Calculated properties

With MS2, we obtain for inverse Heusler GaCoFe2 a local spin moment on Fe of 2.52 μB and a local spin moment on Co of 1.23 μB.
Calculations on orthorhombic lanthanum orthoferrite in Pnma with PBE0 yield a local spin moment on Fe of 3.98 μB. In experiments on it, the ordered moment is 4.6 μB (for Fe).
Calculations on FeLa4Sb2S10 in Pbcm with r2SCAN+D3 yield a local spin moment on Fe of 3.16 μB.
Calculations on Fe7C3 in Pnma with RPBE yield a local spin moment on Fe of 1.96 μB.